DFT results

At the HSE06 hybrid DFT level, SnSi₃ (space group P-4m2) (+1.5% uniaxial strain along [100]) shows a calculated band gap of 0.79 eV.